First-principles data

Q: What does HSE06 give for H_i near a-SiO$_{2}$ on β-Ga$_{2}$O$_{3}$($\bar{2}$01) (1.6 Å into the amorphous SiO2 from interface 2, bonded to 1 O at charge +1, bonded to 1 Ga at charge -1) (remark: one site in one model; the H stays a proton, with its electrons on the stack's own atoms; this method missed its lab check)?
A: The isotropic Ga-69 hyperfine coupling of the atom with the most spin (charge state 0) is 2412.0 MHz.

Q: What does HSE06 give for a V_N–2H complex near the Al$_{2}$O$_{3}$/GaN(0001) interface (0.9 Å into the GaN from interface 2, the N face, (000-1), of GaN against Al2O3) (remark: one site in one model; this method missed its lab check)?
A: The isotropic Ga-69 hyperfine coupling of the atom with the most spin (charge state +2) is 1215.2 MHz.